First-principles data

| crystal | system | method | remark | result |
|---|---|---|---|---|
| amorphous ZrF$_4$ model | reaction Zr* + 4 F* + 2 H2(g) → Zr vacancy + ZrH2F2(g) + 2 HF(g) at a top Zr atom (originally bonded to 6 F), 1.39 nm² cell | HSE06-D3(BJ)//r2SCAN+rVV10 | r2SCAN+rVV10 missed its lab check on which materials etch; one site of one small amorphous model | energy change of the overall reaction per etched atom 6.99 eV |
| freestanding (011)-oriented HfO$_2$ thin film 8 cation layers thick, cut from the ferroelectric orthorhombic Pca2_1 phase | polar axis c, 1×2 cell, with 3 × (OH⁻ added on the positive face and H⁺ added on the negative face) per 74 Å² cell | one-shot HSE06 on r2SCAN+rVV10 orbitals and geometries | not checked against measurements; it may have no barrier to the lower form; sensitive to the arrangement of H; only metastable; the k-mesh can miss a band edge | ionisation energy I of the surface with negative bound charge 7.24 eV; χ (P⁺ surface) 1.92 eV; electron affinity (EA) on the face with negative polarisation charge 1.76 eV; computed energy gap (counting any surface states) 5.48 eV |
| the gas-phase ion-pair formation e⁻ + Ti(GeH3)(NMe2)3 → Ti(NMe2)3⁺ + GeH3⁻ + e⁻ | - | B2GP-PLYP-D3(BJ)//ωB97X-D3(BJ) | not checked against measurements | thermochemical threshold E$_{th}$(0 K) 6.61 eV |
| H$_2$O(a) → OH(a) + H(a) on Ru(0001) precovered with 1.3 hexafluoroacetylacetonato ligands/nm² | 1.59 nm² cell, hfac: hexafluoroacetylacetonate | harmonic transition-state theory on optB88-vdW//rev-vdW-DF2 | the same calculation in rev-vdW-DF2 missed its lab check on clean surfaces' barriers; the barrier may be too high, as the path starts above the reactants' lowest state | lg(k$_{fwd}$/s⁻¹) at 200 °C 0.9; lg(k$_{fwd}$/s⁻¹) at 300 °C 3.2; lg(k$_{fwd}$/s⁻¹) at 400 °C 4.8; log10 of the site-normalized backward rate constant in s⁻¹ at unit coverages, 300 °C 1.2 |
| hydroxylated monoclinic ZrO2(001), with 7.5 bridging OH per nm² | band of the skeletal bend at Zr bonded to six O (mixed with the skeletal bend at Zr bonded to seven O; symmetric Hf-O stretch of O bonded to Hf and two Zr; one mode per cell) at the reacting site after the step O-H* + HfCl4 → O-HfCl3* + HCl, 1.1 nm² cell | DFT-PBEsol | not checked against measurements; the product may have lower forms | surface-normal component of the infrared intensity per cell 110 km/mol |
| OH-terminated a-InGaZnO$_4$, reconstructed, then dosed with HCl at 6.9 nm⁻² | recoil ejection of ZnCl2 from the surface, kick along the outward normal to the group ZnCl2 as a whole, which has 2 Zn-Cl bonds to the surface and whose Zn lies 2.13 Å below the highest atom, 1.16 nm² cell at 0 K, one trajectory after a recoil of 2.843 eV | r2SCAN molecular dynamics | may be off, as the trajectory didn't conserve energy well; a learned potential made the glass | Δz(ZnCl$_2$, t = 26.8 fs) 0.520 angstrom; Δz(ZnCl$_2$, t = 55.3 fs) 1.01 angstrom; Δz(ZnCl$_2$, t = 92.8 fs) 1.51 angstrom; Δz(ZnCl$_2$, t = 140.8 fs) 2.01 angstrom; Δz(ZnCl$_2$, t = 202.3 fs) 2.51 angstrom; Δz(ZnCl$_2$, t = 271.3 fs) 3.01 angstrom |
| adsorbed CH$_3$ on IrAl(110) (mixed Al/Ir termination, Cl precoverage 7.8 nm⁻²) | 1.02 nm² cell | r2SCAN+rVV10//rev-vdW-DF2 | the same calculation in rev-vdW-DF2 missed its lab check on clean surfaces; the layer rearranges into a higher form than its reference, and a lower one may exist | surface binding energy of the adsorbate, E$_b$ (negative if bound) -1.08 eV; weakening of adsorption relative to the clean surface (positive if weaker) 0.85 eV |
| the reaction Ir(CH2CHCHCH2)(Cp)* → Ir(cyclo[CCHCHCHCH])(CH2CHCHCH2)* + H* on Ir(211) precovered with 5.5 H per nm² | 1.82 nm² cell | rev-vdW-DF2 | - | length of the breaking C-H bond in the transition state 1.51 angstrom; magnitude of the TS imaginary frequency with the slab atoms held fixed 869 cm⁻¹; q$_{Bader}$(ads) at the TS -0.16 e; ZPE correction to E$_a$,fwd -0.21 eV |
| the reactant complex of the gas-phase ligand exchange Cu(dmap)2 + SiH2Cl2 → CuH(dmap) + SiHCl2OCH(CH2N(CH3)2)(CH3) | doublet; dmap: 1-dimethylamino-2-propoxide | ωB97M-V//ωB97X-D3(BJ) | not checked against measurements | relative enthalpy ΔH at 298 K (isolated reactants taken as zero) -68.8 kJ mol⁻¹ |
| amorphous-phase Ta$_3$N$_5$ | reaction Ta-N + H2S → Ta-SH + H-N of one molecule with one Ta-N bond, at one 2.01 Å bond picked for a low transition state and as typical, with the attacked Ta bonded to 5 N, and the leaving N to 3 Ta at angles of 101° and 141° to the bond | r2SCAN+rVV10 | a learned potential made the glass; other bonds change too; the molecule falls apart with no barrier; the attacked bond doesn't fully break; includes a lasting rearrangement of the glass | ΔZPE of reaction (vs. free molecule + bare glass) 0.19 eV |
| gaseous In(NH3) | name: ammineindium | binary-encounter-Bethe (BEB) theory on G0W0 levels//ωB97X-D3(BJ) | not checked against measurements | electron-impact TICS at 8 eV 2.19 Å²; electron-impact TICS at 10 eV 3.14 Å²; electron-impact TICS at 12 eV 4.06 Å²; electron-impact TICS at 15 eV 5.17 Å²; electron-impact TICS at 20 eV 6.53 Å²; electron-impact TICS at 30 eV 8.26 Å² |
| rhombohedral InGaZnO$_4$ (R3m) with Pb substituting for 25% of the Zn (3.1×10²¹ dopants per cm³) | crystal with Ga and Zn in separate layers, periodic array of neutral dopants, at the undoped r2SCAN lattice, site symmetry m, no spin-orbit coupling | DFT (r2SCAN) | not checked against measurements; the host is distorted throughout the cell | computed average in-gap impurity band energy relative to the VBM 1.58 eV; computed lower edge of the in-gap impurity band relative to the VBM 0.76 eV; computed in-gap impurity band maximum above the valence band edge 1.80 eV; electron filling of the in-gap dopant band 100 %; percentage lead character of the dopant-induced band in the gap 29 %; contribution from the neighbours of Pb to the impurity band in the band gap 54 % |
| non-crystalline In–Ga–Zn oxide with [In]:[Ga]:[Zn] = 5:1:6 | O atom (bonded to 2 In and 2 Zn at 1.95 to 2.25 Å), defect-free, quenched sample 7 | LAK on r2SCAN geometries | such values missed their lab check; a learned potential made the glass | C_Q(¹⁷O) -1.85 MHz |
| Cu(P(CH3)3)(acac) adsorbed on Al/Cu-terminated η2-CuAl(001) (axes b < c < a) | acac: acetylacetonate | rev-vdW-DF2 | this method missed its lab check | surface binding energy of the adsorbate, E$_b$ (negative if bound) -3.27 eV; formation energy (reference states: Cu(s), CH$_4$(g), H$_2$O(g), PH$_3$(g), H$_2$(g)) 3.74 eV |
| clean CaO(100) surface | reaction Ca* + HfCl4(g) → [1 Hf in Ca's place, with 2 Cl adsorbed]* + CaCl2(g) at a top Ca atom (originally bonded to 5 O), 1.37 nm² cell | HSE06-D3(BJ)//r2SCAN+rVV10 | not checked against measurements | ΔE of the conversion reaction -2.59 eV |
| polar orthorhombic (Pca21) ZrO2 with La on 6.25% of the cation sites and compensating vacancies on 1.56% of the O sites | clamped to the polar phase's (111) plane at +1% biaxial strain, in its own lowest orientation, one quasi-random Zr30La2O63 cell | r2SCAN+rVV10 | - | volume per cation site 34.95 Å^3; mean in-plane stress (tensile positive) 3.2 GPa |